surface reaction cyclo[C(CH₂CH₃)(O)CHCHCHCH](ads) → EtCp(ads) + O(ads) on Ni(111) by RPBE//rev-vdW-DF2 (remark: not checked against measurements) → surface reaction energy ΔE, each adsorbate in its own cell -0.96 eV
isolated neutral Ag–Re atom pair, lowest-energy electronic solution found, classical scattering integral over the repulsive part of the pair potential, energy as ECM by scalar-relativistic PBE0 (remark: not checked against measurements) → momentum transfer cross-section σmt at a collision energy of 100 eV 5.18 Å², momentum transfer cross-section σmt at a collision energy of 300 eV 3.40 Å², momentum transfer cross-section σmt at a collision energy of 1000 eV 2.01 Å², momentum transfer cross-section σmt at a collision energy of 3000 eV 1.14 Å²
cubic titanium(IV) carbide, vacant Ti site by r2SCAN meta-GGA (remark: not checked against measurements) → Ω_rel -0.4 Å³, dE_f/dε for biaxial strain in the (001) plane, tension positive 10 meV/%, strain derivative of the defect formation energy under uniaxial tension along [100] 4 meV/%
amorphous InGaZnO₄ with a low mass density of 5.53 g cm⁻³, Ga atom (bonded to 4 O; 3.93 Å from the defect) at an O vacancy holding one H (charge -1; as H on metal; the missing O was bonded to 1 In, 1 Ga and 1 Zn; nearest metals Ga at 1.8 Å, Zn at 1.9 Å, In at 2.6 Å, Ga at 2.8 Å and Ga at 3.4 Å) by r2SCAN meta-GGA (remark: not checked against measurements; a learned potential made the glass; metals trap two of the electrons, and in HSE06 such forms are almost never as stable as charge +1; without the cell's charged background, about 0.2 eV higher per unit of positive charge; with the core hole its sign may differ) → Ga 1s XPS binding energy shift (initial-state approximation) referenced to the mean of all Ga sites in the defect-free film 0.42 eV, Ga 1s binding energy shift without final-state effects, relative to the same atom in the absence of the defect -0.03 eV
the first transition state in the aqueous cleavage of the Ta-O bond of TaO(OH)2-OTaO(OH)2 (a cluster model of Ta2O5) by NH3, 3 further explicit waters, etchant at 1 mol/L, a path on which the metal first binds the new group; at this point: Ta-N forms by ωB97M-V/SMD//B3LYP-D4 → Wiberg bond index of the Ta–O bond to the leaving group 0.78, charge of the central Ta in Knizia's intrinsic atomic orbital scheme 1.93 e, IAO-derived partial atomic charge on the O being displaced -0.85 e, Ta-N WBO (bond being formed) 0.04
reaction Mo((CH3)3CN)2(CH3NCH2)(N(CH3)2)* → Mo((CH3)3CN)2(N(CH3)2)* + CH3NCH2* on Mo(111) by r²SCAN+rVV10//rev-vdW-DF2 (remark: the same calculation in rev-vdW-DF2 missed its lab check; the barrier may be too low, as DFT didn't follow the whole path) → activation energy from the adsorbed reactant 0.13 eV
one added water molecule (whole or as two hydroxyls) in amorphous In-Ga-Zn oxide (In:Ga:Zn = 10:1:1), charge 0, as two hydroxyls, with O bonded to Zn at 2.11 Å, In at 2.16 Å, In at 2.26 Å, and O bonded to Zn at 2.10 Å, In at 2.14 Å, In at 2.39 Å by r2SCAN meta-GGA (remark: a learned potential made the glass) → highest harmonic LVM wavenumber of the defect in a rigid host 3609 cm-1, mean QTAIM charge of those O atoms -1.28 e
aqueous equilibrium [Si(C2H3O2)(OH)4]⁻ ⇌ [SiO2(C2H3O2)(OH)]²⁻ + H2O + H⁺, ligand, in any protonation state: acetate by DLPNO-CCSD(T)/CBS//B3LYP-D4 plus ωB97M-V/SMD solvation with no outer waters and a literature proton hydration energy (remark: the same calculation in ωB97M-V/SMD missed its lab check; the method's mean absolute error on like measurements is 4.4 log units) → −log₁₀ Ka (T = 25 °C) 25.4